Computed values

compound, symmetry, case, theory, remark, result
monoclinic Al3InS6, Cm, -, WC, doubtful: it includes the strain energy of another functional's geometry, mixing energy relative to In2S3 and Al2S3 in the I41md structure -1.512 meV per atom
rhombohedral CdTl4Sb4S, R3m, -, PET-MAD-S 1.6 (machine-learned potential), -, elastic constant C44 13.03 GPa; VRH Poisson's ratio 0.339; longitudinal wave speed cL in a polycrystal 2.970 km s⁻¹; aggregate shear-wave velocity VS 1.466 km s⁻¹; Debye temperature from elastic constants 149.7 K
tetragonal MgLaRu2Ge2, P4mm, -, DFT (PBEsol), -, elastic constant C33 132.5 GPa; elastic constant C44 24.78 GPa; unscreened plasma energy averaged over polarisation directions 2.759 eV; in-plane Drude plasma frequency 2.877 eV; c-axis Drude plasma frequency 2.507 eV; orientationally averaged ρλ figure of merit 24.36 10⁻¹⁶ Ω m²
tetragonal BSi2As, I-42d, "+1% (100) biaxial strain, out-of-plane dimension fixed", DFT (PBEsol), -, lowest zone-centre optic mode frequency (negative when imaginary) 144.9 cm-1
triclinic CsTlCu2Br3Cl, P1, (001)-plane biaxial strain: -2.4%, HSE06 hybrid DFT, -, theoretical band-gap energy 3.92 eV
orthorhombic In3AlPAs3, Pmm2, pressure: 1 GPa, PET-MAD-S 1.6 (machine-learned potential), without LO-TO splitting, highest-frequency Γ mode without LO–TO splitting 386 cm-1
RuN2, Pnnm, -, PET-OMAD-S (machine-learned potential), -, average volume per atom 8.8 Å³/atom
monoclinic ZrTa3SiGe3Te4, Cm, -, DFT (PBEsol), -, theoretical band-gap energy 0.00 eV
monoclinic W2SiGe3, C2, -, MACE-MPA-0 (machine-learned potential), -, arithmetic mean of the Voigt and Reuss shear moduli 103.8 GPa; Hill-averaged Young's modulus 269.0 GPa; VRH Poisson's ratio 0.295; longitudinal wave speed cL in a polycrystal 5.565 km s⁻¹; aggregate shear-wave velocity VS 2.999 km s⁻¹; Debye temperature from elastic constants 406.8 K
orthorhombic YAl3N4, Pmm2, -, HSE06 hybrid DFT, -, theoretical Eg^dir 3.673 eV
cubic Cs3TeH, Pm-3m, -, HSE06 hybrid DFT, -, theoretical Eg^dir 3.062 eV
CaMgIn, I4/mmm, -, PET-OMat-S (machine-learned potential), -, average volume per atom 28.5 Å³/atom
trigonal KMgSbCl6, P312, -, r2SCAN+D3(BJ)-ATM, -, average volume per atom 28.9 Å³/atom
rock-salt ScN, Fm-3m, +1.5% biaxial strain in the (110) plane, PET-OMat-S (machine-learned potential), -, lowest zone-centre optic mode frequency (negative when imaginary) 226.9 cm-1
trigonal TiMoSi3C5, P3m1, (0001)-plane biaxial strain: +1%, vdW-DF3-opt2, -, "near-Fermi-level density of states (DOS, window half-width ≈ 0.2 eV) 0.332 states/eV per atom; ΔE vs. the undeformed cell 3.036 meV per atom; average in-plane stress (σxx + σyy)/2 (tensile > 0) 4.332 GPa"
tetragonal RbCaH2F, P4/mmm, -, DFT-LDA, -, directional harmonic mean hole mass ⟨1/mh*⟩⁻¹ 0.769 m₀